Simulation summary

Formula; Symmetry; System; Method; Result
ZrAuAl2 intermetallic; P4/mmm, No. 123; -; r²SCAN; lowest optical phonon frequency at Γ (imaginary shown as negative) 84.60 cm-1
CsNaTeBr4Cl2; C2, No. 5; -; HSE06; average of the 6 shortest interatomic distances from the Cs site 3.637 Å
indium gallium aluminum nitride (In3GaAlN5); R3m, No. 160; ε_biax = +3% in the (10-10) plane; r²SCAN; lowest optical phonon frequency at Γ (imaginary shown as negative) 58.46 cm-1
Ag5In; P-62m; -; r²SCAN; bulk modulus B 97 GPa